Simulation summary

compound & case & theory & remark & result \\
\hline
an O dangling bond (backed by three Hf) near the interface of amorphous HfO2 on monolayer MoS2 & 2.0 Å into the amorphous HfO2 from interface 1, Fermi level at the VBM of monolayer MoS2, against H2 molecules & HSE06+D3(BJ) & one site in one model; not checked against measurements & formation energy from the H-passivated site (charge -1) 2.79 eV \\
SiO2/Si(001) & Si dangling bond (backed by three Si, a centre of the Pb family) near the interface, 1.0 Å into the Si from interface 1, Fermi level at the VBM of Si, against H2 molecules & HSE06 hybrid DFT & one site in one model; not checked against measurements & formation energy from the H-passivated site (charge +1) 1.54 eV; formation energy from the H-passivated site (charge 0) 1.23 eV; formation energy from the H-passivated site (charge -1) 2.00 eV \\
Si dangling bond (three Si back bonds) near the interface of ZrO2/SiO2/Si(001) & 0.6 Å into the Si from interface 1, the upper (001) face of Si against SiO2, Fermi level at the VBM of Si, against H2 molecules & HSE06 hybrid DFT & one site in one model; not checked against measurements & formation energy from the H-passivated site (charge +1) 1.19 eV; formation energy from the H-passivated site (charge 0) 1.18 eV; formation energy from the H-passivated site (charge -1) 2.00 eV \\
Si4O5N2/Si(001) & Si dangling bond (backed by three Si, a centre of the Pb family) near the interface, 0.9 Å into the Si from interface 1, Fermi level at the VBM of Si, against H2 molecules & HSE06 hybrid DFT & one site in one model; not checked against measurements & formation energy from the H-passivated site (charge +1) 1.09 eV; formation energy from the H-passivated site (charge 0) 0.93 eV; formation energy from the H-passivated site (charge -1) 2.01 eV \\
near-interfacial In DB backed by one O and two P in the Al2O3/InP(001) heterostructure (In-terminated substrate) & 0.3 Å into the InP from interface 2, the lower cation-terminated (001) face of InP against Al2O3, Fermi level at the VBM of InP, against H2 molecules & HISS & one site in one model; the defect moves or rebonds away from this site; not checked against measurements & formation energy from the H-passivated site (charge +1) -1.40 eV \\
Ga dangling bond back-bonded to three As atoms near the HfO2/GaAs(110) interface & 0.9 Å into the GaAs from interface 1, the upper (110) face of GaAs against HfO2, Fermi level at the VBM of GaAs, against H2 molecules & r2SCAN meta-GGA & one site in one model; not checked against measurements & formation energy from the H-passivated site (charge +1) 0.10 eV; formation energy from the H-passivated site (charge 0) 0.82 eV; formation energy from the H-passivated site (charge -1) 1.66 eV \\
a Si dangling bond (backed by two Si and one O) near the interface of HfO2 on Si(001) & 0.6 Å into the Si from interface 2, the lower (001) face of Si against HfO2, Fermi level at the VBM of Si, against H2 molecules & HISS & one site in one model; not checked against measurements & formation energy from the H-passivated site (charge +1) 0.92 eV; formation energy from the H-passivated site (charge 0) 1.39 eV; formation energy from the H-passivated site (charge -1) 2.72 eV \\
twofold-coordinated N with a dangling bond (bonded to two Si) near the Si2N2O/Si(001) interface & 4.7 Å into the amorphous Si2N2O from interface 2, Fermi level at the VBM of Si, against H2 molecules & r2SCAN meta-GGA & one site in one model; not checked against measurements & formation energy from the H-passivated site (charge -1) 2.16 eV \\
O DB with two Al back bonds near the amorphous Al2O3/monolayer WSe2 interface & 1.5 Å into the amorphous Al2O3 from interface 1, Fermi level at the VBM of monolayer WSe2, against H2 molecules & HISS & one site in one model; not checked against measurements & formation energy from the H-passivated site (charge -1) 1.47 eV \\
threefold-coordinated C atom with one dangling bond and three Si neighbours, near the interface between SiO2 and 4H-SiC(11-20) & 0.9 Å into the 4H-SiC from interface 1, Fermi level at the VBM of 4H-SiC, against H2 molecules & HSE06 hybrid DFT & one site in one model; not checked against measurements & formation energy from the H-passivated site (charge +1) 2.34 eV; formation energy from the H-passivated site (charge 0) 2.20 eV; formation energy from the H-passivated site (charge -1) 4.08 eV \\
a Si dangling bond (backed by two Si and one O) near the interface of HfSiO4 on Si(001) & 0.6 Å into the Si from interface 2, the lower (001) face of Si against HfSiO4, Fermi level at the VBM of Si, against H2 molecules & r2SCAN meta-GGA & one site in one model; a nearby site is lower; a lower state of another sort isn't counted; not checked against measurements & formation energy from the H-passivated site (charge -1) 2.06 eV \\
an N dangling bond (backed by two Si and one Ga) near the interface of Si3N4 on the polar faces of Al0.25Ga0.75N & 1.4 Å into the amorphous Si3N4 from interface 1, the metal face, (0001), of Al0.25Ga0.75N against Si3N4, Fermi level at the VBM of Al0.25Ga0.75N, against H2 molecules & HSE06 hybrid DFT & one site in one model; not checked against measurements & formation energy from the H-passivated site (charge 0) 2.70 eV; formation energy from the H-passivated site (charge -1) 3.48 eV \\
trivalent germanium defect bonded to three oxygen atoms near the boundary between nitrided GeO2 and (001) germanium & 5.1 Å into the amorphous GeO2 from interface 1, Fermi level at the VBM of Ge, against H2 molecules & HSE06 hybrid DFT & one site in one model; not checked against measurements & formation energy from the H-passivated site (charge 0) 1.31 eV; formation energy from the H-passivated site (charge -1) 1.74 eV \\
Si dangling bond back-bonded to three N atoms near the interface of Si3N4 on the polar faces of GaN & 1.0 Å into the amorphous Si3N4 from interface 2, the N face, (000-1), of GaN against Si3N4, Fermi level at the VBM of GaN, against H2 molecules & HISS & one site in one model; not checked against measurements & formation energy from the H-passivated site (charge +1) -1.59 eV; formation energy from the H-passivated site (charge 0) 1.78 eV; formation energy from the H-passivated site (charge -1) 5.56 eV \\
Ga dangling bond back-bonded to three As atoms near the Al2O3/In0.5Ga0.5As(110) interface & 1.1 Å into the In0.5Ga0.5As from interface 1, the upper (110) face of In0.5Ga0.5As against Al2O3, Fermi level at the VBM of In0.5Ga0.5As, against H2 molecules & HSE06 hybrid DFT & one site in one model; a charge may be bound only by the small cell; not checked against measurements & formation energy from the H-passivated site (charge -1) 1.49 eV \\
a Si dangling bond (backed by three Si) near the interface of SiO2 on Si0.75Ge0.25(001) strained to Si & 0.8 Å into the Si0.75Ge0.25 from interface 2, Fermi level at the VBM of Si0.75Ge0.25, against H2 molecules & r2SCAN meta-GGA & one site in one model; not checked against measurements & formation energy from the H-passivated site (charge 0) 1.04 eV; formation energy from the H-passivated site (charge -1) 1.48 eV \\
near-interface Si dangling bond with two Si and one Ge back-bonds in the HfO2/SiO2/Si-strained Si0.5Ge0.5(001) stack & 0.6 Å into the Si0.5Ge0.5 from interface 1, the upper (001) face of Si0.5Ge0.5 against SiO2, Fermi level at the VBM of Si0.5Ge0.5, against H2 molecules & HISS & one site in one model; not checked against measurements & formation energy from the H-passivated site (charge +1) 1.47 eV; formation energy from the H-passivated site (charge 0) 1.25 eV; formation energy from the H-passivated site (charge -1) 1.87 eV \\
Ga dangling bond back-bonded to three N atoms near the interface of SiO2 on the polar faces of GaN & 0.6 Å into the GaN from interface 1, the Ga face, (0001), of GaN against SiO2, Fermi level at the VBM of GaN, against H2 molecules & HSE06 hybrid DFT & one site in one model; not checked against measurements & formation energy from the H-passivated site (charge +1) -1.91 eV; formation energy from the H-passivated site (charge 0) 1.02 eV; formation energy from the H-passivated site (charge -1) 4.60 eV \\
Si dangling bond (backed by three N) near the interface of SiO2 on Si3N4 (model 2) & 2.3 Å into the amorphous Si3N4 from interface 1, Fermi level at the VBM of amorphous Si3N4, against H2 molecules & HISS & one site in one model; not checked against measurements & formation energy from the H-passivated site (charge +1) 0.05 eV; formation energy from the H-passivated site (charge 0) 1.87 eV; formation energy from the H-passivated site (charge -1) 5.20 eV \\
DB_As (back bonds to two Ga) near the interface between Al2O3 and (001)-oriented GaAs with As termination & 0.7 Å into the GaAs from interface 1, the upper As-terminated (001) face of GaAs against Al2O3, Fermi level at the VBM of GaAs, against H2 molecules & r2SCAN meta-GGA & one site in one model; not checked against measurements & formation energy from the H-passivated site (charge +1) -0.19 eV; formation energy from the H-passivated site (charge 0) 0.54 eV; formation energy from the H-passivated site (charge -1) 1.00 eV \\
Ga3≡N• dangling bond near the Al2SiO5/GaN(0001) interface & 1.2 Å into the GaN from interface 2, the N face, (000-1), of GaN against Al2SiO5, Fermi level at the VBM of GaN, against H2 molecules & HISS & one site in one model; not checked against measurements & formation energy from the H-passivated site (charge 0) 2.61 eV; formation energy from the H-passivated site (charge -1) 4.43 eV \\
twofold-coordinated N with a dangling bond (bonded to two Si) near the Si3N4/Si(001) interface & 0.1 Å into the amorphous Si3N4 from interface 2, Fermi level at the VBM of Si, against H2 molecules & r2SCAN meta-GGA & one site in one model; not checked against measurements & formation energy from the H-passivated site (charge +1) 3.66 eV; formation energy from the H-passivated site (charge 0) 2.12 eV; formation energy from the H-passivated site (charge -1) 2.12 eV \\
O(Hf)3 dangling-bond defect near the a-HfO2/ML-WS2 interface & 1.9 Å into the amorphous HfO2 from interface 1, Fermi level at the VBM of monolayer WS2, against H2 molecules & HSE06+D3(BJ) & one site in one model; not checked against measurements & formation energy from the H-passivated site (charge 0) 2.98 eV; formation energy from the H-passivated site (charge -1) 2.35 eV \\
a Si dangling bond (backed by two Ge and one Si) near the interface of HfO2/SiO2 on Si0.75Ge0.25(001) strained to Si & 0.6 Å into the Si0.75Ge0.25 from interface 4, the lower (001) face of Si0.75Ge0.25 against SiO2, Fermi level at the VBM of Si0.75Ge0.25, against H2 molecules & r2SCAN meta-GGA & one site in one model; not checked against measurements & formation energy from the H-passivated site (charge 0) 1.01 eV; formation energy from the H-passivated site (charge -1) 1.29 eV \\
O DB with two Al back bonds near the amorphous Al2O3/monolayer MoS2 interface & 1.2 Å into the amorphous Al2O3 from interface 1, Fermi level at the VBM of monolayer MoS2, against H2 molecules & HISS & one site in one model; not checked against measurements & formation energy from the H-passivated site (charge 0) 3.37 eV; formation energy from the H-passivated site (charge -1) 3.72 eV \\